First-principles data

When HgSe₂Zn (space group P2₁/m) is calculated with DFT (LDA), the volume per atom is 25 Å^3/atom.

We ran DFT-r2SCAN on InO₄ScZn (space group R3m) ((0001) biaxial strain, ε = +2%) and found that its volume per atom is 13 Å^3/atom.

When F₃H₃Mo (space group R3m) (pressurized to 4 GPa) is calculated with rMS-RPBEl, the electron band mass is 3.01 mₑ.

When CrIr₆Mn₃Nb₂ (space group C2/m) is calculated with PET-OMat-S (machine-learned potential), the lowest q = 0 optical phonon frequency ν_opt (minus sign if imaginary) is 75.24 cm^-1.